First-principles data

formula, space group, case, functional, N_broken/N_bulk for bonds no longer than 3.09 Å in the ideal cut [%], "undercoordinated atom fraction (as cut, before relaxation) [%]"
Pt2Al3, P-3m1, "free-standing 0.58 nm diameter [2-1-10] nanowire, 7 atoms per repeat, as Al4Pt3", r²SCAN, 39, 100